* Sr$_{6}$CdZrB$_{6}$O$_{18}$ (R-3): r2SCAN computed band gap 4.76 eV
* Mg$_{2}$OS (Pmmn): HSE06 computed band gap 4.36 eV
* HfMoO4 (Cmmm): HSE06 computed band gap 1.11 eV
* beta-RuP4 (P-1): HSE06 computed band gap 1.92 eV; vs experiment: band gap = 0.64 eV (h, triclinic, powder, 400 to 550 K, thermal gap, twice the resistivity activation energy, resistivity vs temperature)
* In$_{2}$AgAsS$_{2}$ (Cm): an optimally tuned hybrid with spin-orbit coupling computed band gap 1.02 eV
* BeO (beryllium oxide) (P4$_{2}$/mnm): r2SCAN computed band gap 8.09 eV; vs experiment: BeO (P63mc): band gap = 10.6 eV
* CaHg$_{2}$Te$_{3}$ (calcium mercury telluride) (Cc): HSE06 computed band gap 1.23 eV
* Y$_{3}$ScS$_{6}$ (yttrium scandium sulfide) (R-3): DD-RSH-CAM with spin-orbit coupling computed band gap 4.01 eV
* LiFeAs (lithium iron arsenide) (P4/nmm): r2SCAN computed band gap 0.00 eV
* TmB2C2 (P4/mbm): r2SCAN (remark: 4f levels left out) computed band gap 0.00 eV
* Ca$_{2}$BiF (calcium bismuth fluoride) (Cmcm): HSE06 computed band gap 0.99 eV
* In$_{2}$MoO$_{6}$ (indium molybdenum oxide) (P4$_{2}$/mnm): HSE06 computed band gap 2.40 eV
* BaZn$_{2}$O$_{3}$ (barium zinc oxide) (Cmc2$_{1}$): DD-r²SCANH with spin-orbit coupling computed band gap 4.60 eV
* Gd$_{2}$Zr$_{2}$O$_{7}$ (gadolinium zirconium oxide) (Fd-3m): r²SCANh computed band gap 4.44 eV
* Cs$_{2}$SmF$_{5}$ (cesium samarium fluoride) (Pnma): HSE06 (remark: 4f levels left out) computed band gap 8.72 eV
* ZnGaAlO$_{4}$ (zinc gallium aluminum oxide) (Imma): HSE06 computed band gap 5.10 eV